{"formula": "LaNi2Ge2", "sg": "I4/mmm", "xc": "r²SCAN", "theoretical density [g/cm³]": 7.70, "decomposition energy (negative if stable) [meV atom⁻¹]": -26, "cohesive energy [eV/atom]": 4.89, "D(EF) [per eV per atom]": 0.80}
{"formula": "trigonal Li2CeN2", "sg": "P-3m1", "xc": "r²SCAN", "theoretical density [g/cm³]": 5.02, "decomposition energy (negative if stable) [meV atom⁻¹]": -145, "cohesive energy [eV/atom]": 4.46}
{"formula": "triclinic LaGd2CuO6", "sg": "P-1", "xc": "r²SCAN+U", "theoretical density [g/cm³]": 7.41, "decomposition energy (negative if stable) [meV atom⁻¹]": 30}
{"formula": "orthorhombic Nb3C", "sg": "C2221", "case": "NM calculation", "xc": "r²SCAN", "theoretical density [g/cm³]": 7.83, "cohesive energy [eV/atom]": 7.07, "D(EF) [per eV per atom]": 0.376}
{"formula": "rhombohedral In3Te", "sg": "R-3m", "xc": "r²SCAN+rVV10", "theoretical density [g/cm³]": 6.81, "decomposition energy (negative if stable) [meV atom⁻¹]": 48, "cohesive energy [eV/atom]": 2.78, "D(EF) [per eV per atom]": 0.38}
{"formula": "orthorhombic Ca3Bi4", "sg": "Fdd2", "xc": "r²SCAN", "theoretical density [g/cm³]": 7.04, "decomposition energy (negative if stable) [meV atom⁻¹]": 19, "cohesive energy [eV/atom]": 2.98, "D(EF) [per eV per atom]": 0.28}
{"formula": "Ba2InTaO6", "sg": "Fm-3m", "xc": "r²SCAN", "theoretical density [g/cm³]": 7.72, "decomposition energy (negative if stable) [meV atom⁻¹]": -71, "cohesive energy [eV/atom]": 6.11}
{"formula": "monoclinic Ba2TiO4", "sg": "P21/c", "xc": "r²SCAN", "theoretical density [g/cm³]": 5.16, "decomposition energy (negative if stable) [meV atom⁻¹]": -22, "cohesive energy [eV/atom]": 6.15, "expt.": "density = 5.3 g/cm³ (pycnometric)"}